[rev-vdW-DF2] HfTaSe4 (C2/m): elongation of the equilibrium crystal shape = 1.17, degree of flatness of the equilibrium particle shape = 2.69, fraction of the Wulff shape covered by the predominant {hkl} family = 54 %, mean specific surface energy of the Wulff polyhedron = 0.36 J/m^2, 5 nm particle formation energy = -0.961 eV/atom, sphericity of the equilibrium crystal shape = 0.76
[PBEsol] RuZrSi (#189): magnetic moment per atom = 0.00 μB/atom